{"formula": "SrMgH4", "sg": "Cmc2_1", "case": "at 6 GPa", "xc": "DFT (PBE)", "calculated smallest direct gap [eV]": 2.919}